DFT results

- delta-AuSn (space group P63/mmc): WC calculated band gap E_g 0.0 eV; vs measured: band gap 0 eV (B8_1, a metal, no gap)
- LiCuIn2Se4 (space group I-4), -2.4% biaxial strain in the (001) plane: PET-OMAD-S (machine-learned potential) lowest zone-center optical phonon frequency (negative if imaginary) 53.28 cm-1
- Hf2ZrTiN4 (space group Pmm2): PET-MAD-S 1.6 (machine-learned potential) Voigt–Reuss–Hill shear modulus 134.4 GPa, isotropic Young's modulus in the Voigt–Reuss–Hill (VRH) scheme 334.9 GPa, ν_H 0.246, aggregate compressional wave velocity V_P 6.286 km/s, transverse elastic wave velocity in the polycrystal 3.647 km/s, Debye characteristic temperature from elastic data 536.2 K
- MgHg4SSe4 (space group Imm2): PET-MAD-S 1.6+D3(BJ) (machine-learned potential) formation energy -0.5 eV/atom
- Pb3ZrTi2O9 (space group P4mm): r2SCAN hole conductivity effective mass (directional harmonic mean) 0.631 m_e
- InLiSe (space group P4/mmm): SevenNet-l3i5 (machine-learned potential) elastic constant C11 36.19 GPa, elastic constant C12 15.96 GPa, elastic constant C13 14.73 GPa, elastic constant C33 86.45 GPa, elastic constant C44 -0.19 GPa
- cesium lead tribromide (CsPbBr3) (space group Pm-3m), on the lattice of CsPbI3: PBEsol calculated minimum direct energy gap 1.968 eV
- PtAuIn2Ge2 (space group R-3m): SevenNet-l3i5 (machine-learned potential) lowest zone-center optical phonon frequency (negative if imaginary) 24.82 cm-1
- MnCoPd3Pt3 (space group Pmm2): SevenNet-l3i5 (machine-learned potential) formation energy -0.2 eV/atom
- NiPt (space group P-6m2), +3.6% uniaxial strain along [0001]: vdW-DF-C09 (remark: doubtful) ΔE vs. the undeformed cell 15.54 meV per atom
- GeSi5N8 (space group Pm), +3% uniaxial strain along [010]: HSE06@PBE calculated minimum direct energy gap 5.292 eV
- Ga3AlAs3Sb (space group Cm), -0.8% uniaxial strain along [001]: r2SCAN lattice constant a 13.60 Å, b-axis lattice constant 4.104 Å, c 7.034 Å, volumetric mass density 5.006 g cm⁻³, average distance from each atom to its closest neighbor 2.471 Å, distance from arsenic to the closest atom in its first coordination shell 2.428 Å